r2SCAN+rVV10//rev-vdW-DF2 run on the reaction TiCp2(NH)* → TiCp2* + NH* on N/Ti-terminated TiN(100) (remark: this method puts whole depositions too far uphill) finished: reaction energy (each species adsorbed separately) = 2.11 eV
PBEsol run on Ta diffusion along the Σ = 9 (114)[11̄0] symmetric tilt boundary in body-centered cubic Mo (remark: the same calculation in r2SCAN missed its lab check; may depend on the cell's width) finished: migration barrier of the Ta interstitial or interstitialcy (along [1-10]) = 1.90 eV
r2SCAN run on missing O atom near the interface of amorphous HfO₂ with amorphous In₂O₃, a-HfO₂ side, 2.0 Å from interface 1, local coordination 3 Hf + 1 In (remark: one site in one model; shallow levels aren't counted; a lower state of another sort isn't counted; a lower structure may be missing) finished: stable charge across the gap of amorphous In2O3 = 2 e
PBEsol at r2SCAN's lattice run on wurtzite GaN, Fe_Ga–P_N complex, trigonal C_3v center, charge q = 0 finished: mean distance from P to 3 Ga neighbours (for the defect's P) = 2.221 Å
harmonic transition-state theory on rev-vdW-DF2 run on SiH₄* → SiH₃* + H* on Rh(211) precovered with 5.6 Cl/nm², A = 1.07 nm² (remark: this method missed its lab check on clean surfaces' barriers; an adsorbed state may be short-lived; only a state on top of the layer, and a chemisorbed one may have been missed; it may split as it lands; no saddle, as the path falls straight to the products) finished: log10 of the forward rate constant in s⁻¹ (200 °C) = 11.7, log10 of the forward rate constant in s⁻¹ (300 °C) = 11.6, log10 of the forward rate constant in s⁻¹ (400 °C) = 11.4
HSE06 run on α-quartz SiO₂, Cd_Si, charge +2, spin 2, about C2 symmetry, nucleus: Cd with 4 O at 2.12 to 2.13 Å, part of the defect, 2.12 Å from the atom with the most spin (remark: a lower, rearranged state exists; the ground state is unsure; the isotropic part lacks core polarization) finished: isotropic ¹¹¹Cd hyperfine coupling a = 115 MHz, axial ¹¹¹Cd hyperfine coupling b (A∥ = a + 2b) = 2.95 MHz
ωB97M-V/SMD//B3LYP-D4 run on the aqueous cleavage of the Si-O bond of Si(CH3)F2-OSiH3 (a cluster model of a low-k organosilicate) by HF with H3O⁺, 3 further explicit waters, etchant at 1 mol/L, its parts already together, an alternative to the lowest path found, associative path (remark: this method missed its lab check) finished: Gibbs energy barrier at 25 °C (largest rise from the reactants or any minimum reached first) = 66.8 kJ/mol
PBEsol ΔSCF on r2SCAN+rVV10 geometries run on β-Si3N4(0001) with 6.0 F and 6.0 NH per nm², surface Si atom (bonded to F and 2 N, and to O of the adsorbate; 1.1 Å below the adsorbate-free surface's top heavy atom) beside adsorbed atomic O, coverage 0.67 per nm² (remark: its lab check passed, but had no case like this; a bond of the surface opens) finished: core-level Si 2p3/2 binding energy (from the vacuum level of the adsorbate-free surface, calibrated to one measured line) = 107.50 eV, core-level Si 2p3/2 binding-energy shift (relative to the substrate's own line) = 0.87 eV
r2SCAN+rVV10 run on (2×1)-reconstructed Ge(100) carrying one H on every dimer atom and 0.8 adsorbed HCl/nm², cell area 1.28 nm² (remark: a rebuilt layer, which a real surface needn't reach) finished: mean Bader charge (added H bonded to 1 Ge) = -0.32 e, mean H-Ge bond length (added H bonded to 1 Ge) = 1.537 Å
r2SCAN on HSE06 geometries run on diamond cubic Si, Bi_Si–Te_Si complex, charge 0, spin 1/2, about C3v symmetry, nucleus: Si with 4 Si at 2.34 to 2.36 Å, 5.74 Å from the atom with the most spin, mean of 3 alike (remark: probably depends on the cell's size) finished: net spin on the atom (in its Voronoi cell) = 0.006 electrons
r2SCAN on HSE06 geometries run on baddeleyite-type HfO₂, Sr_Hf–Ta_Hf complex, charge -2, spin 1/2, about C1 symmetry, nucleus: Ta with 7 O at 1.94 to 2.29 Å, part of the defect and with the most spin (remark: transition-metal guests' couplings missed their lab check; the orbital term is left out, and may be large; the isotropic part lacks core polarization; in a test radical the isotropic part was over 25% off the all-electron value) finished: axial ¹⁸¹Ta hyperfine coupling b (A∥ = a + 2b) = -58.6 MHz
LAK on r2SCAN geometries run on amorphous In-Ga-Zn-O (In:Ga:Zn = 1:1:4), O atom (bonded to 1 In and 3 Zn at 1.90 to 2.06 Å), pristine, quenched model 6 (remark: such values missed their lab check; a learned potential made the glass) finished: quadrupole coupling C_Q of ¹⁷O = 1.73 MHz